Simulation summary

Sn2Cr2AgCuSe8 in Imm2, orthorhombic | r²SCAN | volume 23 Å³ per atom
V4GeSiN2 in P-6m2, hexagonal, neutral missing vanadium atom (site 2 of 2), 32-atom supercell | PBEsol+DMFT | largest screened d-shell local moment in the paramagnetic phase 0.259 μB | maximum equal-time d-shell moment 1.844 μB